- (0001) surface of β-Si3N4 bearing 6.0 NH2 and 6.0 NH per square nanometer, band of the Si-N stretch of NH2 bonded to Si (mixed with the motion of the slab's own bonds; one mode per cell) at the reacting site after the step N-HfCl3* + N2H4 → N-HfCl2(NHNH2)* + HCl (earlier: HfCl4 binds at N-H and loses Cl as HCl), simulation cell of 1.5 nm²: GGA-PBEsol (remark: not checked against measurements; the product may have lower forms; rough, from few k-points) in-plane infrared intensity I_x + I_y per cell 85 km/mol
- bare Si(100), with buckled dimers (p(2×2)), band of the C-C stretch of CH3 bonded to C (mixed with the N-C stretch of CH2 bonded to C and N; the 3rd highest in wavenumber of 3 such; 2 modes per cell) at the reacting site after the step Hf(NEtMe)4 → Hf(NEtMe)3* + NEtMe*, 1.2 nm² cell: GGA-PBEsol (remark: not checked against measurements; the product may have lower forms) I_IR per cell (E ⊥ surface) 13 km/mol
- a-SiO2 terminated by OH at an areal density of 4.1 nm⁻², band of the antisymmetric Si-O stretch of OH bonded to Si (mixed with the bend of OH bonded to Si; Si-O stretch of OH bonded to Si; one mode per cell), simulation cell of 1.5 nm²: GGA-PBEsol (remark: not checked against measurements; one small patch, and a learned potential made the glass; rough, from few k-points) in-plane infrared intensity I_x + I_y per cell 26 km/mol
- a-InGaZnO4 terminated by OH at an areal density of 6.9 nm⁻², band of the antisymmetric Ga-C stretch of CH3 bonded to Ga (one mode per cell) at the reacting site before the step O-GaMe2* + H2O → O-GaMe(OH)* + CH4 (earlier: GaMe3 binds at O-H and loses Me as CH4), simulation cell of 1.2 nm²: rev-vdW-DF2 (remark: not checked against measurements; one small patch, and a learned potential made the glass) I_IR per cell (E ⊥ surface) 1.3 km/mol
- Ru(0001), with a quarter layer of O in hcp hollows (2×2), band of the C-H stretch of CH3 bonded to N (the 4th highest in wavenumber of 4 such; one mode per cell) at the reacting site after the step Hf(NMe2)4 → Hf(NMe2)3* + NMe2*, 1.0 nm² cell: rev-vdW-DF2 (remark: not checked against measurements; the product may have lower forms) I_IR per cell (E ⊥ surface) 1.7 km/mol
- bare (110)-oriented Mo, band of the umbrella of CH3 bonded to N (2 modes per cell) at the reacting site before the step NMe2* → MeN=CH2* + H* (earlier: NMe2 is adsorbed alone), simulation cell of 1.1 nm²: rev-vdW-DF2 (remark: not checked against measurements) I_IR per cell (E ⊥ surface) 1.0 km/mol
- bare Ag(111), band of the rock of CH3 bonded to Si (the highest in wavenumber of 3 such; 3 modes per cell) at the reacting site after the step SiMe3(NMe2) → SiMe3* + NMe2*, 1.2 nm² cell: GGA-PBEsol (remark: not checked against measurements; the product may have lower forms) I_IR per cell (E ⊥ surface) 60 km/mol
- bare α-Al2O3(0001), band of the Al-O stretch of O bonded to Al and Hf (one mode per cell) at the reacting site after the step HfCl3* → HfCl2* + Cl* (earlier: HfCl4 dissociates at its bond to Cl), 1.4 nm² cell: GGA-PBEsol (remark: not checked against measurements; other bonds also changed, which the equation doesn't show; the product may have lower forms; less sure, as it couples to atoms that were held) I_IR per cell (E ⊥ surface) 59 km/mol